Calculated properties

According to r2SCAN+rVV10, Li₈Se₃S [Pm-3m, No. 221] (remark: doubtful: it includes the strain energy of another functional's geometry) has a mixing energy relative to Li₂S and Li₂Se in the Fm-3m structure of 4.738 meV per atom. According to PBEsol+D3, Li8SeS3 [Pm-3m] (remark: doubtful: it includes the strain energy of another functional's geometry) has a mixing energy relative to Li₂S and Li₂Se in the Fm-3m structure of 5.248 meV per atom.